NbNi₄Ga in C2/m, #12 by DFT-r2SCAN => ħω_p (intraband, unscreened) 3.49 eV, smallest principal value of unscreened ħω_p 2.55 eV, lowest plasmon energy 16.21 eV, percentage of solar radiation absorbed by an opaque slab 42 %, visible light transmission (VLT) through a 10 nm film 16 %, width of the photon-energy range with hyperbolic dispersion 0.00 eV
BaIr₂GeB in I4mm, #107 by DFT-r2SCAN => ħω_p (intraband, unscreened) 2.98 eV, smallest principal value of unscreened ħω_p 2.45 eV, lowest plasmon energy 11.88 eV, percentage of solar radiation absorbed by an opaque slab 57 %, visible light transmission (VLT) through a 10 nm film 37 %, width of the photon-energy range with hyperbolic dispersion 0.00 eV
Mg₁₄ZrSn in Amm2, #38 by DFT-r2SCAN => ħω_p (intraband, unscreened) 4.07 eV, smallest principal value of unscreened ħω_p 3.51 eV, lowest plasmon energy 11.76 eV, plasmonic quality factor −ε1/ε2 at 633 nm 1.1, percentage of solar radiation absorbed by an opaque slab 21 %, visible light transmission (VLT) through a 10 nm film 20 %
CaLa2PtAl3Ge2 in Amm2 by DFT-r2SCAN => ħω_p (intraband, unscreened) 2.54 eV, smallest principal value of unscreened ħω_p 2.32 eV, lowest plasmon energy 13.87 eV, percentage of solar radiation absorbed by an opaque slab 48 %, visible light transmission (VLT) through a 10 nm film 19 %, width of the photon-energy range with hyperbolic dispersion 0.00 eV